Crystal & System & Theory & Remark & Activation barrier (from the adsorbed state) [eV] & Transition-state energy (relative to the separated reactants) [eV] & Reverse barrier [eV] \\
\hline
hydrogen-terminated 4H-SiC (000$\bar{1}$) with bilayer-height steps & reaction SiCl2(g) + H* → SiHCl2* (insertion in a surface bond) at a surface Si atom at a step's edge, surface supercell of 2.62 nm² & rev-vdW-DF2//r2SCAN+rVV10 & not checked against measurements & 1.01 & 0.31 & 1.74 \\